RS-DDH run on SbGaO2S (P4mm) finished: calculated band gap Eg = 1.62 eV
SOGGA run on B19 TiPd (Pmma), ε_[001] = -0.5%, uniaxial finished: calculated band gap Eg = 0.00 eV
PBEsol run on Sr2Pt4SnGeSi2 (P-4m2) finished: calculated band gap Eg = 0.00 eV
HSE06 run on Cd5SSeTe3 (R3m), (0001) plane strained biaxially by +4.5% finished: calculated band gap Eg = 1.12 eV